Calculated properties

compound & space group & system & functional & lowest optical phonon at the zone centre (negative if imaginary) [cm⁻¹] \\
\hline
hexagonal diamond Si & P63/mmc & +1.5% shear strain between [1-100] and [0001] & modified Tersoff (force field) & 182.4 \\
Al2 As1 In3 N4 & R3m & -3% (10-10) biaxial strain, out-of-plane dimension fixed & r2SCAN & 38.37 \\